Computed values

Calculations on gaseous SiH3I (name: iodosilane) with ωB97M-V without VV10//ωB97X-D3(BJ) (remark: not checked against measurements) yield an isotropic static electronic polarizability of 9.40 Å3. With ωB97M-V without VV10//ωB97X-D3(BJ), we obtain for gaseous IF3 (name: iodine trifluoride) (remark: not checked against measurements) an isotropic static electronic polarizability of 5.64 Å3. With ωB97M-V without VV10//ωB97X-D3(BJ), we obtain for gaseous VOCl3 (name: trichlorooxovanadium) (remark: not checked against measurements) an isotropic static electronic polarizability of 12.1 Å3. Calculations on gaseous MoBr(CO)3 (name: bromotricarbonylmolybdenum) with ωB97M-V without VV10//ωB97X-D3(BJ) (remark: not checked against measurements) yield an isotropic static electronic polarizability of 16.8 Å3. Calculations on gaseous Sn(OH)3 (name: trihydroxotin) with ωB97M-V without VV10//ωB97X-D3(BJ) (remark: not checked against measurements) yield an isotropic static electronic polarizability of 8.16 Å3. With ωB97M-V without VV10//ωB97X-D3(BJ), we obtain for gaseous GaCl2(NEt2) (name: dichloro(diethylamido)gallium) (remark: not checked against measurements) an isotropic static electronic polarizability of 17.0 Å3. Calculations on gaseous TiCpMe2 (name: (cyclopentadienyl)dimethyltitanium) with ωB97M-V without VV10//ωB97X-D3(BJ) (remark: not checked against measurements) yield an isotropic static electronic polarizability of 17.1 Å3. With ωB97M-V without VV10//ωB97X-D3(BJ), we obtain for gaseous CoClBr2 (name: dibromochlorocobalt) (remark: not checked against measurements) an isotropic static electronic polarizability of 14.8 Å3.